Simulation summary

Ag$_2$SnSTe$_2$ (Cmc2$_1$, #36) by PET-OMat-S (machine-learned potential) → B$_0$ 39 GPa
BaPdBi2 (Cmcm) by PET-MAD-S 1.6 (machine-learned potential) → B$_0$ 51 GPa
Na2SnF6 (P-31m) by SG4 → B$_0$ 40 GPa
Sr2PtZn (Amm2) by DFT-PBEsol → B$_0$ 38 GPa
TlInBr$_3$ (R3, #146) by PET-OMAD-S (machine-learned potential) → B$_0$ 18 GPa
Hf$_2$TiAlC$_4$ (Pmmm, #47) by DFT-PBEsol → B$_0$ 231 GPa
ZrRuZn$_2$ (P4/mmm, #123) by PET-OMat-S (machine-learned potential) → B$_0$ 133 GPa
BaZrAs$_2$O$_8$ (P$\bar{3}$, #147) by SevenNet-0 (machine-learned potential) → B$_0$ 32 GPa
LuGaSe2 (Pm) by MACE-MPA-0 (machine-learned potential) (remark: doubtful) → B$_0$ 63 GPa
LuAgOS (Cmme) by SevenNet-0 (machine-learned potential) → B$_0$ 93 GPa
LiNi$_4$Sb (F$\bar{4}$3m, #216) by DFT-PBEsol → B$_0$ 147 GPa
Ti$_3$W$_5$ (C2, #5) by DFT-PBEsol → B$_0$ 229 GPa
Ag2ZnSiTe4 (I-4) by PET-OMat-S (machine-learned potential) → B$_0$ 41 GPa
PdAg (Pm$\bar{3}$m, #221) by DFT-PBEsol → B$_0$ 153 GPa
ScGaAl$_2$N$_4$ (P$\bar{4}$2m, #111) by DFT-PBEsol → B$_0$ 180 GPa
Li$_2$HF (C2/m, #12) by PET-OMAD-S (machine-learned potential) → B$_0$ 51 GPa